First-principles data

crystal; space group; case; theory; valence band maximum below the vacuum level [eV]
(11-20) As3 Ga2 In2 Sb1 surface; R3m, No. 160; 4.2-Å-thick slab; r2SCAN; 5.3